Computed values

crystal	system	theory	remark	result
NO adsorbed on the clean RuAl(110) surface	molecular adsorption, coverage 1.00 nm⁻²	RPBE	at best metastable, as a reacted form is lower in r2SCAN+rVV10	shortest N(adsorbate)-Ru(surface) bond length 1.77 Å
the aqueous cleavage of the Si-Cl bond of SiH2(SiH3)-Cl (a cluster model of silicon after a halogen's etch) by water	3 further explicit waters, in pure water, associative path	PBE0-D3(BJ)/SMD//B3LYP-D4	this method missed its lab check; rough, as its top isn't a saddle	activation free energy at 25 °C (largest rise from the reactants or any earlier minimum) 24.4 kJ/mol; log10 of the Eyring rate constant per bond (s⁻¹) in pure water at 25 °C 8.5
zinc-blende SiC	Zn atom occupying a C lattice site, q = +4, Zn relaxed into a vacancy–Zn_i-like complex, phonon–electron scattering omitted, n_def = 1 × 10^20 cm^-3	HSE06 (partly with r2SCAN force constants) + T-matrix and Boltzmann transport	the same calculation in r2SCAN missed its lab check on dopants that give free carriers; may not be converged in the phonon mesh; from a small supercell, whose images affect the defect strongly	LTC at 300 K with the defect modelled solely by its mass difference ΔM 261 W/mK
gadolinium- and scandium-doped Pca2_1 ZrO2 with the two dopants on 3.12% and 3.12% of the cation sites respectively and 1.56% of the O sites vacant for charge compensation	σ = 0, single SQS configuration, Zr30GdScO63	r2SCAN+rVV10	-	εr^S (static, mean) 24.9; static dielectric constant along the long a axis at fixed strain 21.1; ε22(0), electronic plus ionic, at fixed strain 26.3; static dielectric constant along the polar c axis at fixed strain 27.4
bare W(110) versus amorphous Si3N4 with 4.3 NH2 and 4.3 NH per nm²	initial uptake of tetrakis(dimethylamido)hafnium after the inhibitor hexamethyldisilazane (100 Pa; a full layer wherever it stays), precursor pressure of 10 Pa	transition-state theory on optB88-vdW//r2SCAN+rVV10 (no better than guessing on published processes)	r2SCAN+rVV10 missed its lab check on sticking probabilities; first steps on ideal surfaces, not a film's selectivity; one patch of a glass that a learned potential made; the slab has a lower form; this approach missed its lab check on selectivity	base-10 logarithm of the uptake rate on W(110) relative to Si3N4 at 150 °C -8.8; base-10 logarithm of the uptake rate on W(110) relative to Si3N4 at 250 °C -7.5; base-10 logarithm of the uptake rate on W(110) relative to Si3N4 at 350 °C -6.3
a-Ga2O3:H_i	mean over samples, Fermi level at the conduction band minimum, against ½H2	HSE06	a learned potential made the glass; not checked against measurements	site-minimum formation energy, charge +1 -0.19 eV; E_form at the most stable site (q = -1, hydride only for q = -1) 0.12 eV
extra aluminum atom in CH2-bridged organosilicate glass (SiCOH) with a CH2 bridge fraction of 0.25	lowest-energy site per supercell, averaged over supercells	DD-PBE0 on r2SCAN geometries	not checked against measurements; the glass is a bond-switching model	ε(3+/1+) − Ev 2.16 eV; ε(1+/0) − Ev 5.91 eV
Si-Si bond oxidation in an aqueous medium with ClO⁻ as the oxidant (silicon represented by a SiH(SiH3)2-SiH3 cluster)	1 M etchant, 3 extra explicit solvent waters, competing path to the lowest found, oxidation in multiple steps	ωB97M-V/SMD//B3LYP-D4	this method missed its lab check; the vibrations don't confirm a saddle	activation free energy at 25 °C (largest rise from the reactants or any earlier minimum) 56.1 kJ/mol